Computed values

Calculations on the band of the Ge-B stretch of BH2 bonded to Ge and Si (mixed with the bend of SiH bonded to B and two Si; one mode per cell) at the reacting site after the step BH3(g) → BH2* + H* (at the two atoms of one dimer (bare Si and bare Ge)) on otherwise H-covered Si(001)-2×1 (2.4 nm² cell) with PBEsol (remark: not checked against measurements; the product may have lower forms) yield an IR intensity per cell with the field normal to the surface of 0.2 km/mol.